Within rev-vdW-DF2, the band of the Si-O stretch of OH bonded to Si (mixed with the motion of the slab's own bonds; bend of OH bonded to Si; the higher in wavenumber of 2 such; 3 modes per cell) at the reacting site after the step O-H* + O-MoCl4* → (O)2MoCl3* + HCl (earlier: MoCl5 binds at O-H and loses Cl as HCl) on SiO2 (amorphous, surface OH: 4.1 nm⁻²) (cell covering 1.5 square nanometres) (remark: not checked against measurements; one small patch, and a learned potential made the glass; the product may have lower forms) is found to have an infrared intensity (per cell, field normal to the surface) of 32 km/mol.
A C atom (in C6H7; bonded to 3 C, and to Ti of the surface) of reacted Pt(MeCp)Me3 (split into C3H9Pt (on Si and Ti) and C6H7 (on Ti)) on TiSi2(001) (Strukturbericht C54, clean surface) (adsorbate coverage of 0.64 per nm²) was studied in r2SCAN on r2SCAN+rVV10 geometries (remark: the thin slab distorts; the surface is metastable, as it has a lower form; other products may be lower), where its Bader charge of C (ground state) equals -0.16 e, its Bader charge of C (with the core hole, counting its charge) equals -1.25 e and its adsorbate's gain of Bader electrons with the core hole (which overstates the charge transfer) equals 0.66.
Within HSE06 on r2SCAN+rVV10 geometries, Cd in place of Al at the 180° domain wall on (10-10) in wurtzite AlN (the zigzag inversion boundary IDB*, charge -1, one defect per 93 Å² of wall) (remark: not checked against measurements; uncorrected for its images' field, which can attract the wall) is found to have a binding energy to the wall (positive if they attract) of 0.046 eV and a size of its energy difference between the two domains of 0.000 eV.
adsorbed SiH2Cl2 on Si-terminated NiSi2(111) was studied in detailed balance with unit sticking on rev-vdW-DF2 (remark: this method missed its lab check on binding energies), where its log10 of the desorption rate constant in s⁻¹ (200 °C) equals 12.5, its log10 of the desorption rate constant in s⁻¹ (300 °C) equals 12.9 and its log10 of the desorption rate constant in s⁻¹ (400 °C) equals 13.2.
Within HSE06 on r2SCAN geometries, an In atom (neighbours O at 2.12, 2.12, 2.13, 2.18, 2.39 and 2.50 Å; nearest metal Zn at 3.01 Å; 5.82 Å from the defect) at an O vacancy holding one H (charge 0; as H on metal; the missing O was bonded to 2 In, 1 Ga and 1 Zn; nearest metals Ga at 2.0 Å, In at 2.1 Å, In at 2.2 Å, Zn at 2.4 Å and In at 3.4 Å) in amorphous In-Ga-Zn-O (In:Ga:Zn = 5:1:3) (remark: a learned potential made the glass; this form is never the stable one in HSE06) is found to have a net s spin on the atom (in its PAW sphere) of 0.001 electrons, a net p spin on the atom (in its PAW sphere) of 0.001 electrons and a net d spin on the atom (in its PAW sphere) of 0.000 electrons.
Within transition-state theory on optB88-vdW//r2SCAN+rVV10, the reaction [C2H3O2]* + Zr(NMe2)4 → NMe2* + [C2H3O2]Zr(NMe2)3* (Zr(NMe2)4 = tetrakis(dimethylamido)zirconium) at a full inhibitor layer of acetic acid (bound by AcOH → C2H3O2* + ½ H2; 7.4 per nm²), less one molecule per cell, on bare W(110) (1.48 nm² cell, gas at 10 Pa) (remark: not checked against measurements; from a constrained structure, not a true saddle; the final products' energy is unknown; with estimated vibrations) is found to have a log10 of the net rate per site in s⁻¹, ignoring competing reactions (150 °C) of -60.7, a log10 of the net rate per site in s⁻¹, ignoring competing reactions (250 °C) of -50.5 and a log10 of the net rate per site in s⁻¹, ignoring competing reactions (350 °C) of -43.5.
CH3OH* ⟶ CH3O* + H* at the Si-terminated (011) facet of RhSi (MnP structure type, lattice constants b < a < c) was studied in optB88-vdW//rev-vdW-DF2 (remark: the same calculation in rev-vdW-DF2 missed its lab check), where its activation barrier from the adsorbed reactant equals 0.29 eV and its energy of the transition state relative to the gas-phase reactant equals -0.61 eV.
the gas-phase reaction Ca(OH)2 → Ca(OH) + OH was studied in r2SCAN-D4//PBE0-D3(BJ) (remark: not checked against measurements), where its bond dissociation enthalpy at 298 K equals 445.4 kJ/mol.
CHF3 adsorbed on fluorinated β-Ga2O3(010), with 2.9 terminal F and 8.7 bridging F per nm² (coverage 0.73 per nm², intact) was studied in r2SCAN+rVV10 (remark: the surface is metastable, as it has a lower form), where its shortest bond from adsorbate F to surface Ga equals 2.30 Å, its largest change in C-F bond length on adsorption equals 0.066 Å and its largest change in C-H bond length on adsorption equals -0.003 Å.
Within ωB97M-V/SMD//B3LYP-D4, the aqueous cleavage of the Ge-N bond of Ge(OH)3-NHGeH3 (a cluster model of germanium oxynitride) by F⁻ (1 M etchant, 3 more waters treated explicitly, associative channel) (remark: this method missed its lab check; in ωB97M-V/SMD it lies below a neighboring minimum, so is no barrier from that side) is found to have a Gibbs energy of the third transition state relative to the separated reactants (H transfer, 25 °C) of 42.4 kJ/mol.
Cleavage through a sheet of interstitial H in the (111) plane of Ge (Fd-3m) (7.16 H per nm² or 1 per primitive cell of the plane, neutral cell, cut between atomic planes 2.46 Å apart) was studied in r²SCAN (remark: the electronic state may change as the cut opens; the guests' form in the crystal is probably only metastable), where its traction (at a rigid opening of 0.25 Å) equals 5.97 GPa, its traction (at a rigid opening of 0.33 Å) equals 5.98 GPa, its traction (at a rigid opening of 0.45 Å) equals 5.83 GPa, its traction (at a rigid opening of 0.65 Å) equals 4.34 GPa, its traction (at a rigid opening of 0.9 Å) equals 2.96 GPa and its traction (at a rigid opening of 1.4 Å) equals 1.12 GPa.
the gas-phase dissociation Nb(OMe)⁺ → Nb⁺ + OCH3 was studied in ωB97M-V//ωB97X-D3(BJ) (remark: not checked against measurements; unsure, as CCSD(T) disagrees; an atom's spin-orbit lowering may be too small), where its dissociation energy at 0 K equals 4.65 eV.
the gas-phase reaction Ti(NMe2)2 → Ti(NMe2) + NMe2 was studied in PBE0-D3(BJ), where its Ti-N distance to the leaving ligand in the reactant equals 1.898 Å, its total Wiberg-Mayer bond order to the leaving ligand equals 0.97, its relaxed force constant of the bond that breaks equals 289 N/m, its Bader charge on the leaving ligand in the reactant equals -0.61 e and its electronic dissociation energy to unrelaxed fragments equals 348 kJ/mol.
An O atom (neighbours Ga at 1.82 Å (which has 4 O), Zn at 1.94 Å (3 O), Zn at 1.96 Å (4 O); 2.62 Å from the defect) at interstitial H (charge -1; as H on metal; nearest metals Zn at 1.7 Å, Zn at 1.8 Å, Zn at 2.9 Å, In at 3.0 Å and Ga at 3.6 Å) in a-InGaZnO4 (low density, 5.24 g/cc) was studied in r²SCAN (remark: not checked against measurements; a learned potential made the glass; usually not the lowest form at this charge; includes a lasting rearrangement of the glass; without the cell's charged background, about 0.2 eV higher per unit of positive charge; with the core hole its sign may differ), where its initial-state O 1s binding-energy shift (relative to its element's mean in the defect-free film) equals -0.76 eV and its initial-state O 1s binding-energy shift (relative to the same atom without the defect) equals -0.74 eV.
Within r2SCAN ΔSCF on HSE06 geometries, an O atom (bonded to 2 Si at 1.63 to 1.65 Å with an angle of 133°; 3.0 Å from the defect's centre; 1.4 Å into the amorphous SiO2 from the interface) at a Si dangling bond (backed by three Si, a centre of the Pb family) with P in place of the Si (charge 0; 0.8 Å into the Si from the interface) in a stack of SiO2 on Si(001) (model 3) (remark: atoms' shifts narrowly missed their lab check; one small model of the interface) is found to have a core-level O 1s binding-energy shift (relative to the same atom without the defect) of 0.04 eV.
Within DD-r2SCAN, interstitial H in HZO (Pc, No. 7) (overall spin moment 1 μB when the defect charge is 0, 0 μB when it is -1) (remark: one charge is never the lowest (negative U); a lower electronic state was found; such values missed their lab check) is found to have a vertical photoionization energy (electron release from charge -1) of 5.31 eV.
Within rev-vdW-DF2, Si(CH3)(OH) adsorbed on the Mo (110) facet is found to have a net Bader charge on the adsorbate of -0.39 e, a work function change on adsorption (one adsorbate per 1.12 nm²) of -0.62 eV and a highest harmonic wavenumber of the adsorbate of 3544 cm-1.
CH3C(CH2)CH3 adsorbed on Ru(0001) was studied in rev-vdW-DF2 (remark: this method missed its lab check), where its adsorption energy (negative if bound) equals -1.48 eV and its formation energy (against CH4(g) and H2(g)) equals 1.82 eV.
Within PBEsol on r2SCAN geometries, Co solute in nickel monoaluminide (Pm-3m, No. 221) (chemical-potential range limited by precipitation of the pure elements or by vacancies forming spontaneously, without other compounds as competing phases) (remark: the same calculation in r2SCAN missed its lab check; this route is in doubt) is found to have an equilibrium activation energy of diffusion by Ni vacancies, from its most stable site (Ni-rich) of 4.19 eV, an equilibrium activation energy of diffusion by Al vacancies, from its most stable site (Ni-rich) of 2.99 eV, an equilibrium activation energy of diffusion by Ni vacancies, from its most stable site (Al-rich) of 3.08 eV and an equilibrium activation energy of diffusion by Al vacancies, from its most stable site (Al-rich) of 6.35 eV.
A C atom (bonded to H and 2 C, and to Ru of the surface) of intact adsorbed hexafluoroacetylacetone (enol) on bare RuAl(110) (coverage 1.00 per nm²) was studied in PBEsol ΔSCF on r2SCAN+rVV10 geometries (remark: not checked against measurements), where its core-level C 1s binding-energy shift (relative to C bonded to H and 2 C in gaseous Hhfac, after adding the adsorbate-free surface's work function) equals -2.64 eV.
Within ωB97M-V//ωB97X-D3(BJ), the gas-phase dissociation Si(allyl)Cl3⁻ → Si(allyl)Cl2⁻ (rearranged) + Cl (remark: not checked against measurements) is found to have a dissociation energy at 0 K of 2.73 eV.
Within rev-vdW-DF2, CHCHCHC adspecies on the Al termination of CuAl2(001) (theta phase) is found to have a net Bader charge on the adsorbate of -3.11 e, a work function change on adsorption (one adsorbate per 1.46 nm²) of -0.17 eV and a highest harmonic wavenumber of the adsorbate of 3007 cm-1.
an O vacancy near the interface of Si4O5N2 on Si(001) (0.6 Å into the amorphous Si4O5N2 from interface 1, at a site bonded to 2 Si) was studied in HSE06 (remark: one site in one model), where its net spin moment (charge state 0) equals 0.00 μB and its shortest distance across the vacancy, Si-Si (charge state 0) equals 2.72 Å.
monoclinic Hf0.75Zr0.25O2, space group P21/c, doped with barium (3.12% of cation sites) and containing 1.56% compensating oxygen vacancies (0 GPa, Hf23Zr8BaO63 quasirandom supercell, single configuration) was studied in r2SCAN+rVV10, where its monoclinic angle equals 98.9 degrees and its volume per cation site equals 34.68 Å³.
Within DD-r2SCAN, C on the N site in boron nitride (F-43m, No. 216) (minimum-energy configuration at every charge state) (remark: not checked against measurements) is found to have a relaxation volume (charge -1, Fermi level at the valence band top) of 2.2 Å³, a relaxation volume (charge -1, Fermi level at the conduction band bottom) of 1.6 Å³, a slope of the formation energy with tensile biaxial strain in the (001) plane (charge -1, Fermi level at the valence band top) of -88 meV/% and a slope of the formation energy with tensile strain under uniaxial stress along [110] (charge -1, Fermi level at the valence band top) of -45 meV/%.
Within rev-vdW-DF2, SiH2I* → SiHI* + H* on the Si-terminated Mo5Si3(110) surface (remark: this method missed its lab check) is found to have an activation barrier from the adsorbed reactant of 0.73 eV.
the gas-phase dissociative electron attachment e⁻ + Ge(dmamp)2 → Ge(dmamp) + dmamp⁻ (dmamp: 1-dimethylamino-2-methyl-2-propoxo) was studied in r2SCAN-D4//ωB97X-D3(BJ) (remark: not checked against measurements), where its thermochemical threshold energy at 0 K equals 2.06 eV.
the gas-phase dissociative ionization e⁻ + GeH3(OMe) → GeH2(OMe)⁺ + H + 2 e⁻ was studied in PBE0-D3(BJ)//ωB97X-D3(BJ) (remark: not checked against measurements), where its thermochemical threshold energy at 0 K equals 10.69 eV.
a (111)-oriented SrTiO3/CaHfO3 perovskite superlattice (2 and 2 cation planes in turn, stress-free, space group R3, pseudocubic axes a ≤ b ≤ c) was studied in PBEsol on r2SCAN+rVV10 geometries (remark: not checked against measurements), where its mean Born effective charge of Sr along a equals 2.49 e, its mean Born effective charge of Sr along b equals 2.49 e, its mean Born effective charge of Sr along c equals 2.49 e, its mean Born effective charge of Ca along a equals 2.46 e, its mean Born effective charge of Ca along b equals 2.46 e and its mean Born effective charge of Ca along c equals 2.46 e.
*Al(CH3)2ClF + *IrF5 → *Ir(CH3)F5 + *Al(CH3)ClF on the mixed Al/Ir-terminated IrAl(110) surface was studied in harmonic transition-state theory on r2SCAN+rVV10//rev-vdW-DF2 (remark: the same calculation in rev-vdW-DF2 missed its lab check on barriers; only an estimate, as no saddle converged), where its log10 of the forward rate constant in s⁻¹ (200 °C, per site at unit coverages) equals -2.0, its log10 of the forward rate constant in s⁻¹ (300 °C, per site at unit coverages) equals 0.9, its log10 of the forward rate constant in s⁻¹ (400 °C, per site at unit coverages) equals 3.0 and its log10 of the backward rate constant in s⁻¹ (300 °C, per site at unit coverages) equals 4.3.
Within optB88-vdW//rev-vdW-DF2, Al(iPr-amd)(CH3)2 adsorbed on Cu(111) (iPr-amd: N,N'-diisopropylacetamidinate) (remark: the same calculation in rev-vdW-DF2 missed its lab check on binding energies) is found to have a harmonic free energy of adsorption at 10 Pa (200 °C) of 0.25 eV, a harmonic free energy of adsorption at 10 Pa (300 °C) of 0.54 eV and a harmonic free energy of adsorption at 10 Pa (400 °C) of 0.83 eV.
the reaction Ti(N(CH3)2)2(NH2)(Cp)* + H* → Ti(N(CH3)2)(NH2)(Cp)* + HN(CH3)2* on N/Ti-terminated TiN(100) was studied in rev-vdW-DF2 (remark: this method missed its lab check), where its activation barrier from the separately adsorbed reactants equals 1.03 eV.